Calculations on Ni_B in c-BN (+1 charge state, spin-1, near-Cs symmetry) with DD-PBE0 on HSE06 geometries yield a total boron spin population of 0.04 electrons, a total nitrogen spin population of 0.64 electrons and a total nickel spin population of 1.32 electrons.
With HISS, we obtain for V_F in cubic CaF2 (Fm-3m) (total magnetization (μB): 0 for q = +1, 1 for q = 0) a generalised configuration coordinate offset ΔQ between the +1 and 0 charge states of 3.60 amu^½ Å and a largest atom displacement on changing charge state, +1/0 of 0.24 Å.
Calculations on H_i-H_i in C-type Sc2O3 (charge 0, C1 symmetry, local vibrational mode: the 2nd highest of 4, a rattling of H2 mixed with its rotation, which is far from harmonic) with DFT-r2SCAN (remark: the structure may be metastable in r2SCAN) yield a deuterium isotope shift of the vibrational frequency in the harmonic approximation (both defect H atoms replaced by D) of -310.3 cm⁻¹ and a harmonic H/D frequency ratio with both H atoms of the defect replaced by D of 1.396.
Calculations on polar orthorhombic (Pca21) ZrO2 with C on 1.56% of the anion sites and compensating vacancies on 1.56% of the O sites (stress-free, Zr32CO62 cell) with DFT-PBEsol yield an average low-frequency dielectric constant at constant strain of 28.7, an ε_aa(0) at fixed strain, a being the long axis of 22.6, a constant-strain static dielectric constant, b-axis component of 31.1 and a low-frequency dielectric constant along [001], the polar axis, at constant strain of 32.3.
Calculations on gaseous PhNO2 (name: nitrobenzene) with G0W0@ωB97X-D3(BJ)//ωB97X-D3(BJ) yield an E_B of occupied level 7 (numbered from the HOMO, degenerate levels grouped) of 15.4 eV, an E_B of occupied level 8 (numbered from the HOMO, degenerate levels grouped) of 15.9 eV, an E_B of occupied level 9 (numbered from the HOMO, degenerate levels grouped) of 16.0 eV, an E_B of occupied level 10 (numbered from the HOMO, degenerate levels grouped) of 17.3 eV, an E_B of occupied level 11 (numbered from the HOMO, degenerate levels grouped) of 17.5 eV and an E_B of occupied level 12 (numbered from the HOMO, degenerate levels grouped) of 17.8 eV.
Calculations on SiH3N(CH3)2 adsorbed on Si-terminated MnP-structured RhSi(011) (b < a < c) precovered with 12.6 Si nm⁻² (cell cross-section 1.58 nm^2) with rev-vdW-DF2 (remark: this method missed its lab check on clean surfaces; an adsorbed state may be short-lived; it may split as it lands; the search may have missed a lower arrangement of the layer; it binds differently on the clean surface) yield a change in adsorbate binding energy from the clean surface (positive = weakened, negative = strengthened) of 0.92 eV.
With PBE0-D3(BJ)//ωB97X-D3(BJ), we obtain for the gas-phase dissociative ionization e⁻ + Mg(EtCp)(NH2) → Mg(NH2) + EtCp⁺ + 2 e⁻ (remark: not checked against measurements; a ground state's spin is unsure) a thermochemical threshold E_th(0 K) of 11.18 eV.
With RPBE on rescaled r²SCAN geometries, we obtain for boron trapped by the hafnium vacancy in cubic HfC (Fm-3m) (4 C around B, host C atoms off their lattice positions, vacancy creation counted, B2H6 precursor with H2 by-product, pure Hf reference) (remark: not checked against measurements) an energy of solution ΔE_sol (ZPE not included) of 6.55 eV and a solution energy with zero-point vibrational energy (ZPVE) evaluated at the r2SCAN level of 6.22 eV.
With DFT-r2SCAN, we obtain for cleavage along the (100) plane of cubic BaF2 (Fm-3m) (C1 (fluorite) structure, cleaved so that one plane's atoms go partly to each side, both faces ending in F) (remark: not checked against measurements) an ideal work of separation to form two surfaces relaxed with (1×1) periodicity of 1.474 J m⁻².
Calculations on a Zn atom (bonded to 4 O at 1.90 to 2.04 Å) in amorphous In-Ga-Zn oxide (In:Ga:Zn = 2:1:2) (defect-free, quenched sample 5) with LAK on r²SCAN geometries (remark: such values missed their lab check; a learned potential made the glass) yield a ⁶⁷Zn quadrupolar coupling constant C_Q of 30.5 MHz.
Calculations on the etch step (*Ge)3Ge(OH) + H2O(g) + H2O(g) → (*Ge)2Ge(OH)2 + *GeH + H2O(g) (H2O breaking the Ge-Ge back bond, with a second H2O as the proton's relay) on hydrogen-terminated germanium (111) with one Ge-H bond per top-layer atom (supercell cross-section 1.25 nm²) with HSE06-D3(BJ)//r²SCAN+rVV10 (remark: not checked against measurements) yield a ΔE_ads of the co-adsorbed reactant pair (negative if favorable) of -0.87 eV, an energy of the separated products relative to the separated reactants of 0.85 eV, a reaction energy from separated reactants to separated products at the most favorable site found of 0.77 eV, an energy of the adsorbed products relative to the separated reactants of 0.53 eV and a desorption energy of the gas-phase product of 0.32 eV.
Calculations on COOH adsorbed on a (111) iridium surface already carrying 1.9 acetylacetonate groups per square nanometer (1.61 nm² cell, acac: acetylacetonate) with r²SCAN+rVV10//rev-vdW-DF2 (remark: the same calculation in rev-vdW-DF2 missed its lab check on clean surfaces) yield an E_f [H2O(g)/CH4(g)/H2(g) reference] of 0.86 eV.